Calculated properties

surface reaction CH3C(CH)N_ads → CH3C(C)N_ads + H_ads on single-crystal Mo(321) by harmonic transition-state theory on optB88-vdW//rev-vdW-DF2 (remark: the same calculation in rev-vdW-DF2 missed its lab check on barriers) -> log₁₀ of the forward rate constant kf (s⁻¹) at 200 °C 4.7, log₁₀ of the forward rate constant kf (s⁻¹) at 300 °C 6.2, log₁₀ of the forward rate constant kf (s⁻¹) at 400 °C 7.2, log10 of the reverse rate constant in s⁻¹ at 300 °C, per site at unit coverages 3.5
the reaction SiHCl* → SiH* + Cl* on Ru(0001) by harmonic transition-state theory on RPBE//rev-vdW-DF2 (remark: the barrier may be far too high, as the path may not begin at the reactant's lowest pose) -> log₁₀ of the forward rate constant kf (s⁻¹) at 200 °C 6.5, log₁₀ of the forward rate constant kf (s⁻¹) at 300 °C 7.6, log₁₀ of the forward rate constant kf (s⁻¹) at 400 °C 8.3, log10 of the reverse rate constant in s⁻¹ at 300 °C, per site at unit coverages 6.9